Computed values

rev-vdW-DF2//r²SCAN+rVV10 predicts that the reaction O-H* + Ru(acac)2(CO)2 → O-Ru(acac)(CO)2* + Hacac (Ru(acac)2(CO)2 = bis(acetylacetonato)dicarbonylruthenium) on a-Al2O3 slab with 7.2 surface OH per nm² (2.22 nm² supercell) (remark: r2SCAN+rVV10 missed its lab check on barriers; one patch of a glass that a learned potential made; the slab has a lower form) has an activation barrier (from the adsorbed state) of 1.72 eV and a transition-state energy (relative to the separated reactants) of 0.41 eV. RPBE//r²SCAN+rVV10 gives the reaction C4H9S* → C4H8 + SH* at a full inhibitor layer of butanethiol (bound by BuSH → C4H9S* + ½ H2; 6.1 per nm²) on bare W(110) (1.48 nm² cell) (remark: r2SCAN+rVV10 missed its lab check on layers' densities and losses) an activation barrier of 1.94 eV, a largest barrier from a minimum on the path itself of 1.73 eV, a reaction energy (to the adsorbed products) of 1.60 eV, a reaction energy (to the separated products) of 0.41 eV and a desorption energy of the gaseous product of -1.19 eV. ωB97M-V//r²SCAN+rVV10 gives the reaction RuCp2 → Ru(C5H5)* + C5H5* (RuCp2 = bis(cyclopentadienyl)ruthenium) on adsorbate-free amorphous HfO2 (1.19 nm² supercell) (remark: r2SCAN+rVV10 missed its lab check on barriers; an approximate top, which may be no true saddle; one patch of a glass that a learned potential made) an activation barrier (from the adsorbed state) of 1.83 eV and a transition-state energy (relative to the separated reactants) of 0.59 eV. rev-vdW-DF2//r²SCAN+rVV10 gives the reaction Ru(acac)2(CO)2 → RuC12H14O6* (in which the surface's Si-Si bond parts; Ru(acac)2(CO)2 = bis(acetylacetonato)dicarbonylruthenium) on H-passivated Si(100)-2×1 with each dimer atom bonded to one H (2.36 nm² supercell) (remark: r2SCAN+rVV10 missed its lab check on barriers) an activation barrier (from the adsorbed state) of 2.14 eV and a transition-state energy (relative to the separated reactants) of 1.60 eV.